DFT results

Task: estimate the r2SCAN+rVV10 result for Cu3TiTe4 (P-43m).
Answer: cell volume per atom 25.1 A^3/atom

Task: estimate the PBEsol result for K2Mo6Se3S3 (P-3).
Answer: cell volume per atom 21.7 A^3/atom